Calculated properties

tungsten aluminum nitride WAlN2 [P3m1, trigonal]
functional: DFT (PBEsol)
formation enthalpy: -0.70 eV atom⁻¹

tungsten silicide W2Si3 [I4/mmm, tetragonal]
functional: LAK
remark: doubtful: it includes the strain energy of another functional's geometry
formation enthalpy: 0.05 eV atom⁻¹

hafnium zirconium nitride Hf3ZrN4 [P-6m2, hexagonal]
functional: r2SCAN meta-GGA
formation enthalpy: -1.88 eV atom⁻¹

yttrium lutetium boride YLu2B6 [R-3m, rhombohedral]
functional: DFT (PBEsol)
formation enthalpy: -0.70 eV atom⁻¹

intermetallic NiCuAl2 [P-6m2, hexagonal]
functional: DFT-LDA
formation enthalpy: -0.33 eV atom⁻¹

Ga2InP3 [P3m1]
functional: DFT (PBE)
formation enthalpy: -0.33 eV atom⁻¹

titanium molybdenum nitride TiMoN2 [P-6m2, hexagonal]
functional: PET-OMAD-S (machine-learned potential)
formation enthalpy: -1.24 eV atom⁻¹

intermetallic NiCu2In [F-43m, cubic]
functional: MACE-MPA-0 (machine-learned potential)
formation enthalpy: -0.01 eV atom⁻¹